(001) Ag2In2TeSe3 surface (C2) / r²SCAN+rVV10 (remark: from the mean of two faces 0.3 eV apart) / semilocal electron affinity 4.97 eV / semilocal ionisation energy 5.45 eV
(21-34) ordered In1.5Al0.5O3 surface (R-3) / DFT-r2SCAN / semilocal electron affinity 3.96 eV / semilocal ionisation energy 6.37 eV